Calculated properties

PBEsol predicts that Nb₅Si (Cmmm) has a volume of 16.8 A^3/atom. HSE06 gives Ba2Au (R-3m) (on the lattice of Ba2Pt) a calculated electronic band gap of 0.00 eV. PET-OMAD-S (machine-learned potential) gives Ti₃Mo (Cmmm) a volume of 15.9 A^3/atom. r2SCAN+rVV10+SOC gives TiNbCu₃Al₃ (P4mm) a volume of 14.4 A^3/atom. MN12-SX gives Sr2AuSb (Fm-3m) a calculated electronic band gap of 1.17 eV. MACE-MPA-0 (machine-learned potential) predicts that Cs₂LuAgBr₆ (Fm-3m) (remark: without LO-TO splitting) has a highest phonon wavenumber at q = 0 (without LO–TO splitting) of 174 1/cm. r2SCAN gives Cu₂PtNiAl₂ (P4mm) an E_f of -0.32 eV atom⁻¹. evGW@r2SCAN predicts that ZrAs2O6F2 (P-3m1) (at 6 GPa) has a calculated minimum direct band gap of 7.357 eV. HSE06 predicts that PtPd2Ga (P4/mmm) has an E_f of -0.59 eV atom⁻¹. r2SCAN predicts that Sr₄Mg₂Sb₃As (Cm) has a me* of 0.33 m_0. SCAN+rVV10 predicts that Rh2B3 (P63/mmc) has an E_f of -0.17 eV atom⁻¹. MS2 predicts that PbSnS₂ (P6₃mc) (remark: doubtful: it includes the strain energy of another functional's geometry) has an E_f of -0.33 eV atom⁻¹. optB86b-vdW predicts that Hf₂Mn₃Fe (R-3m) (ε = +2% along [0001], all other strain components zero) has a N(E) within ~0.2 eV of EF of 0.981 states/eV per atom, a spin polarisation in the vicinity of the Fermi level of 0.59 % and a maximum local spin moment of 1.480 μB. HSE06 gives Heusler-type Mn₃Si (uniaxially strained by -2.4% along [001]) (remark: doubtful) a strain-induced change in total energy of 2.113 meV atom⁻¹ and a uniaxial tensile stress (negative in compression) of -0.002 GPa. r2SCAN predicts that AcHgO6I (P312) (+3% biaxial strain in the (10-10) plane, other dimensions held) has a static dielectric constant κ of 17.8. r2SCAN predicts that HfZrMoGa (P4mm) has a basal-plane ρλ of 11.69 10⁻¹⁶ Ω m² and a ρ0 × λ (∥ c) of 22.69 10⁻¹⁶ Ω m².